First-principles data

r²SCAN gives YHfRe4 (P63mc) a density of 15.72 g/cm^3, a decomposition energy ΔE_d (compound minus competing phases) of 25 meV per atom, a cohesive energy of 7.08 eV per atom and a N(E_F) of 0.84 per eV per atom. r²SCAN gives Zn2TiGe2O8 (Cmc2_1, No. 36) a density of 5.55 g/cm^3 and a cohesive energy of 5.03 eV per atom. r²SCAN predicts that the Ru-Ti-Al compound Ru2TiAl (Pmma, No. 51) has a density of 8.31 g/cm^3, a decomposition energy ΔE_d (compound minus competing phases) of 15 meV per atom, a cohesive energy of 6.03 eV per atom and a N(E_F) of 0.55 per eV per atom. HSE gives LiAg24Ca7F48 (lithium silver calcium fluoride) (Cm, No. 8) a density of 4.81 g/cm^3 and a decomposition energy ΔE_d (compound minus competing phases) of 45 meV per atom. r2SCAN+rVV10 gives KPtVO4 (potassium platinum vanadium oxide) (C2/m, No. 12) a density of 5.19 g/cm^3, a decomposition energy ΔE_d (compound minus competing phases) of 79 meV per atom and a cohesive energy of 5.24 eV per atom. r²SCAN gives the Y-Mg compound Y7Mg13 (P4/nmm, No. 129) a density of 3.03 g/cm^3, a decomposition energy ΔE_d (compound minus competing phases) of 33 meV per atom, a cohesive energy of 2.64 eV per atom and a N(E_F) of 0.60 per eV per atom. r²SCAN gives BaSrMgMoO6 (F-43m, No. 216) a density of 5.72 g/cm^3, a decomposition energy ΔE_d (compound minus competing phases) of 10 meV per atom and a cohesive energy of 5.71 eV per atom. r²SCAN gives Sc2SbSe (Fd-3m, No. 227) a density of 5.29 g/cm^3, a decomposition energy ΔE_d (compound minus competing phases) of 37 meV per atom, a cohesive energy of 4.74 eV per atom and a N(E_F) of 0.42 per eV per atom. r2SCAN+D4 gives Mo13S25 (molybdenum sulfide) (Pmma, No. 51) a density of 4.87 g/cm^3, a decomposition energy ΔE_d (compound minus competing phases) of 40 meV per atom and a N(E_F) of 0.06 per eV per atom. GGA-PBEsol predicts that Ni8C (nickel carbide) (C2/m, No. 12) has a density of 8.82 g/cm^3, a decomposition energy ΔE_d (compound minus competing phases) of 87 meV per atom and a N(E_F) of 1.28 per eV per atom. r2SCAN+rVV10 gives Cd (P6_3/mmc, No. 194) a density of 8.77 g/cm^3, a decomposition energy ΔE_d (compound minus competing phases) of 8 meV per atom, a cohesive energy of 1.32 eV per atom and a N(E_F) of 0.22 per eV per atom. In experiments on Cd (hexagonal, P63/mmc), the density is 8.642 g/cm³ (293 K). In experiments on Cd (γ), the cohesive energy is 26.78 kcal/mol (enthalpy of formation of atomic gas at 0 K). r2SCAN+rVV10 predicts that GaGeTe (R-3m) has a density of 5.40 g/cm^3, a decomposition energy ΔE_d (compound minus competing phases) of -3 meV per atom and a cohesive energy of 3.48 eV per atom. Measurements on GaGeTe (R-3m) find a density of 5.46 g/cm³ (rhombohedral, calculated from lattice parameters, X-ray). r²SCAN predicts that Ba24Ir(BO3)8P7 (P-3m1, No. 164) has a density of 4.87 g/cm^3, a decomposition energy ΔE_d (compound minus competing phases) of 18 meV per atom and a cohesive energy of 5.53 eV per atom. r2SCAN+rVV10 predicts that Pb3Zr2TiO12 (P2/c) has a density of 7.76 g/cm^3, a decomposition energy ΔE_d (compound minus competing phases) of 30 meV per atom and a cohesive energy of 5.67 eV per atom. GGA-PBEsol gives BaHfN2 (barium hafnium nitride) (P4/nmm, No. 129) a density of 8.15 g/cm^3. r²SCAN predicts that K4W4O13 (potassium tungsten oxide) (P4/mmm, No. 123) has a density of 6.58 g/cm^3, a decomposition energy ΔE_d (compound minus competing phases) of 20 meV per atom, a cohesive energy of 5.78 eV per atom and a N(E_F) of 0.16 per eV per atom. r²SCAN predicts that the Ca-Pt-Ga compound Ca2Pt3Ga (R-3m, No. 166) has a density of 11.00 g/cm^3, a decomposition energy ΔE_d (compound minus competing phases) of -19 meV per atom, a cohesive energy of 5.06 eV per atom and a N(E_F) of 0.38 per eV per atom. r²SCAN predicts that Li2MgSiS4 (Pmn2_1, No. 31) has a density of 2.00 g/cm^3, a decomposition energy ΔE_d (compound minus competing phases) of -4 meV per atom and a cohesive energy of 4.01 eV per atom. r2SCAN+rVV10 predicts that Ir2Sb2TeS (P21) has a density of 10.67 g/cm^3, a decomposition energy ΔE_d (compound minus competing phases) of 249 meV per atom, a cohesive energy of 4.69 eV per atom and a N(E_F) of 0.18 per eV per atom. r²SCAN predicts that the Li-Pd-Al compound LiPd2Al4 (R-3m, No. 166) has a density of 5.08 g/cm^3, a decomposition energy ΔE_d (compound minus competing phases) of -3 meV per atom, a cohesive energy of 4.12 eV per atom and a N(E_F) of 0.29 per eV per atom. r²SCAN predicts that AuScW2N4 (P63/mmc) has a density of 12.26 g/cm^3, a cohesive energy of 6.12 eV per atom and a N(E_F) of 0.211 per eV per atom. r²SCAN predicts that the Ca-Pt-In compound CaPtIn2 (Cmcm, No. 63) has a density of 8.51 g/cm^3, a decomposition energy ΔE_d (compound minus competing phases) of -52 meV per atom, a cohesive energy of 3.96 eV per atom and a N(E_F) of 0.40 per eV per atom. r²SCAN gives the Mo-Zn-Ga compound Mo2Zn3Ga (P4_132, No. 213) a density of 9.15 g/cm^3, a decomposition energy ΔE_d (compound minus competing phases) of 87 meV per atom, a cohesive energy of 3.13 eV per atom and a N(E_F) of 0.29 per eV per atom. r²SCAN predicts that YCo2B2 (yttrium cobalt boride) (I4/mmm, No. 139) has a density of 6.43 g/cm^3, a decomposition energy ΔE_d (compound minus competing phases) of -46 meV per atom and a N(E_F) of 0.30 per eV per atom.